Calculated properties

Calculations on the point defect Nb_W in double perovskite WCa₃O₆ with r2SCAN with HSE06 band edges (remark: further charges may be stable) yield an emission FWHM at 300 K for electron capture in charge state 0 of 0.62 eV.
Calculations on the point defect Ni_Cd in CdTe with r2SCAN+rVV10 with HSE06 band edges (remark: further charges may be stable) yield an acceptor ionization energy (0/1-) of 1.16 eV and a trap depth E_c − E_t (0/1-) of 0.41 eV. Experimentally, CdTe (F-43m) has a defect level below the conduction band of 0.92 eV (for Ni, deep acceptor, Cd site).
With DFT (r2SCAN), we obtain for interstitial Ru (Ruᵢ) diffusion in bulk 2H-MoS₂ (charge state 0) (remark: At the highest saddle the closed shell isn't the lowest electronic state; If the spin changes on the way, to 2 unpaired electrons, the barrier in r2SCAN could be as low as 0.87 eV; If the spin changes on the way, to 2 unpaired electrons, the barrier in HSE06 could be as low as 0.78 eV; this method missed its lab check) an energy barrier for diffusion within the (0 0 1) plane of 1.23 eV.
Calculations on the point defect As_S in AsSF [P2₁/m, No. 11] with r2SCAN+rVV10 with HSE06 band edges yield an acceptor ionization energy (0/1-) of 2.13 eV and a trap depth E_c − E_t (0/1-) of 1.32 eV.
Calculations on the point defect Li_Ca in CaSi₂O₅ [P1̄, No. 2] (Wyckoff position 2i (0.11, 0.53, 0.21)) with r2SCAN with HSE06 band edges (remark: further charges may be stable) yield an unpaired-spin count for q = 0 of 1 and an unpaired-spin count for q = -1 of 0.00.
Calculations on the point defect Ca_Na in PdNa₂O₂ [Immm, No. 71] with r2SCAN with HSE06 band edges (remark: further charges may be stable) yield an unpaired-spin count for q = +1 of 0.00 and an unpaired-spin count for q = 0 of 1.
Calculations on the CaFe₂P₄O₁₄ (112) surface [P1̄, No. 2] (O-terminated, with O and O beneath, from the bulk band edges) with hybrid DFT (HSE06) yield an ionization potential (IP) of 10.02 eV.
Calculations on the point defect Cl_O in MgO with hybrid DFT (HSE06) (remark: further charges may be stable) yield a trap level E_t − E_v (1+/0) of 6.49 eV and a donor ionization energy (1+/0) of 0.05 eV.
Calculations on the InCa₃N₃ (010) surface [Cmcm, No. 63] (Ca-terminated, with Ca₂N₃ beneath, from the bulk band edges) with hybrid DFT (HSE06) yield an ionization potential (IP) of 3.69 eV.
With DFT (r2SCAN), we obtain for the CsCl-type CoTi (100) surface (terminated by a half layer of Co, with Ti beneath) an atom-projected moment m of the Co atoms closest to the surface of 1.24 Bohr magnetons.
Calculations on the point defect Sn_Sb in sarabauite CaSb₁₀O₁₀S₆ (8f site at (0.23, 0.41, 0.13), most favorable growth conditions for the defect) with r2SCAN with HSE06 band edges (remark: further charges may be stable; The perfect crystal gains by a distortion that a defect or a carrier set off in another calculation, so it is probably unstable at 0 K, and these numbers are for the undistorted form) yield a defect formation energy E^f for a mid-gap Fermi level of 0.60 eV.
Calculations on the Al₈Ir₂V (123) surface [Immm, No. 71] (Al8Ir2V-terminated, with Al8Ir2V beneath) with DFT (r2SCAN) yield a mean in-plane tensile surface stress of 2.6 N/m.
With r2SCAN+rVV10, we obtain for the Cu₂CsBr₃ (110) surface [Cmcm, No. 63] (Br-terminated, with Cs beneath) an outward displacement of the outermost Br atoms relative to the slab centre of -0.04 Å.
With r2SCAN+rVV10 with HSE06 band edges, we obtain for the point defect Cl_O in BiO₄I [Pca2₁, No. 29] (4a site at x = 0.15, y = 0.7, z = 0.23, in equilibrium with the competing phases the host would decompose into) a defect formation energy E^f for a mid-gap Fermi level of 2.31 eV.
Calculations on the Nb₄Ti (111) surface [Fmmm, No. 69] (Nb-terminated, with Nb and Ti beneath) with DFT (r2SCAN) yield an outward displacement of the outermost Nb atoms relative to the slab centre of -0.23 Å.
Calculations on the (110) surface of Sc2SbTe [P4/mmm] (ending in Sc2SbTe over Sc2SbTe) with r2SCAN+rVV10 yield a surface energy per unit area of 0.63 J m-2.
Calculations on Ga on Zr's site next to N on O's site in monoclinic ZrO2 [P21/c] with hybrid DFT (HSE06) yield a metastable trap level E_t − E_v (1-/2-) of 2.07 eV and a metastable trap depth E_c − E_t (1-/2-) of 3.14 eV.
With hybrid DFT (HSE06), we obtain for the point defect Si_Al in orthorhombic Mo₃Al₂O₁₂ (remark: further charges may be stable) a trap level E_t − E_v (1+/0) of 4.58 eV and a donor ionization energy (1+/0) of 0.70 eV.
With hybrid DFT (HSE06), we obtain for the point defect V_Na in pectolite (NaCa₂Si₃O₉H) (remark: further charges may be stable) an acceptor ionization energy (0/1-) of 0.91 eV and a trap depth E_c − E_t (0/1-) of 5.85 eV.
With DFT (r2SCAN), we obtain for the VTi₂C₂ (010) surface [C2/m, No. 12] (VTi2C2-terminated, with VTi2C2 beneath) an atom-projected moment m of the V atoms closest to the surface of 0.70 Bohr magnetons.
With r2SCAN+rVV10 with HSE06 band edges, we obtain for the point defect B_Se in 2H-WSe₂ (in the growth limit that most favours this defect) a defect formation energy at the valence band maximum (q = -1) of 3.42 eV.
Calculations on the UP₄S₁₂ (110) surface [I4₁/a, No. 88] (terminated by a half layer of S, with a half layer of S, S, P, P, S, S, S, U, S, S, S, P, P, S and 2 S beneath) with r2SCAN+rVV10 yield a surface energy per unit area of 0.31 J m-2.
Calculations on the point defect V_Ru× in Ru₄Y₃Si₁₂ [Cmce, No. 64] (Wyckoff position 8f (0, 0.13, 0.63), in the Ru-rich limit) with DFT (r2SCAN) yield a formation energy without structural relaxation of 3.67 eV and a change in net magnetic moment of 0.0 Bohr magnetons.
With r2SCAN+U+rVV10, we obtain for Mo₂KO₂Cl₆ [C2/m, No. 12] a bulk interlayer spacing of 5.83 Å and a shortest interatomic distance between layers of 3.57 Å.